Within LAK on r2SCAN geometries, a Ga atom (bonded to 5 O; 3.43 Å from the defect) at interstitial H (charge -1; as a hydroxyl; nearest metals Zn at 2.4 Å, Zn at 2.5 Å, In at 2.6 Å, Zn at 3.0 Å and Ga at 3.4 Å) in non-crystalline InGaZnO4 (remark: such values missed their lab check; a learned potential made the glass; metals trap two of the electrons, and in HSE06 such forms are almost never as stable as charge +1; the sign means little, as η is near 1) is found to have a ⁷¹Ga quadrupolar coupling constant C_Q of 9.3 MHz.